[r²SCAN+rVV10 with HSE06 band edges] GeTe(11-20) (R3m)/Cu2CdGeTe4(110) (I-42m) interface: valence band step from the substrate to the film = 0.455 eV, conduction band step from the substrate to the film = 0.635 eV
[r²SCAN+rVV10 with HSE06 band edges] P212121 KAs(010) on I41/amd LuPO4(100): valence band step from the substrate to the film = 5.07 eV, conduction band step from the substrate to the film = -1.87 eV